According to PET-MAD-S 1.6+D3(BJ) (machine-learned potential), HfS2BrCl (space group P1, #1) has a cell volume per atom of 24.8 A^3/atom.
At the LDA level, ZnRh2NiC (space group P4/mmm, #123) shows a cell volume per atom of 11.6 A^3/atom.
According to r2SCAN, Ba2SrS3 (space group Immm, #71) has a mh* (harmonic average over directions) of 0.610 m_e.
At the HSE06 level, Zr2PtPd (space group Amm2, #38) shows a density of states within about 0.2 eV of the Fermi energy of 0.363 states/eV per atom and a mean Fermi velocity ⟨vF⟩ of 4.668 10⁵ m/s.